DFT results

When monoclinic Y7RbTe20 in Cm, No. 8 is calculated with r²SCAN+rVV10, the elongation of the equilibrium shape is 1.13, the flatness of the equilibrium shape is 2.42, the share of the equilibrium shape on its main form of face is 56 %, the mean surface energy of the equilibrium shape is 0.35 J/m², the formation energy of a 5 nm particle is -1.040 eV per atom and the sphericity of the equilibrium shape is 0.77. When Ca10V6O25 in P1 is calculated with HSE06 hybrid DFT, the theoretical least direct gap is 3.50 eV. When Rb2HfTe3 in P21/c (temperature: 300) is calculated with Boltzmann equation in r²SCAN+rVV10, the mean lattice thermal conductivity at 300 K by the Boltzmann equation in r2SCAN is 0.38 W/(m K), the lattice thermal conductivity in its worst direction at 300 K by the Boltzmann equation in r2SCAN is 0.26 W/(m K), the ratio of the best direction's lattice thermal conductivity to the worst's at 300 K by the Boltzmann equation in r2SCAN is 2.21, the mean width of the phonons, as a share of their frequency, at 300 K by the Boltzmann equation in r2SCAN is 6.53 % and the share of the lattice thermal conductivity that is tunnelling between modes at 300 K by the Boltzmann equation in r2SCAN is 42.43 %. We ran r2SCAN meta-GGA on cubic magnesium hexafluorozirconate and found that its density is 3.00 g/cm³, its energy above competing phases is -3 meV/atom and its cohesive energy is 5.55 eV/atom. When the (110) tetragonal InBN2 surface in I-42d, No. 122 is calculated with r2SCAN meta-GGA, the ionization potential is 5.15 eV. When cubic Ru6Ca4O19 in I23, No. 197 is calculated with HSE06 hybrid DFT, the theoretical band gap is 1.82 eV. We ran r2SCAN meta-GGA on Pd2AuGe in Pnma and found that its formation energy is -0.28 eV per atom. When monoclinic PbAl7Ga7BeAs16 in C2, No. 5 is calculated with HSE06 hybrid DFT, the net magnetic moment is 0.00 μB per atom. We ran r2SCAN meta-GGA on the (11-20) corundum-type vanadium trioxide surface and found that its surface energy is 1.50 J/m². We ran r²SCAN+rVV10 on Na9Al3Sb2As4 in Ibam and found that its net magnetic moment is 0.00 μB per atom. When LiAgZn4Al2O8 in Pm is calculated with HSE06 hybrid DFT, the theoretical least direct gap is 2.94 eV and the theoretical band gap with spin-orbit coupling is 2.61 eV. When rhombohedral ZnMgTeSe in R3m, No. 160 is calculated with HSEsol, the theoretical band gap is 2.45 eV.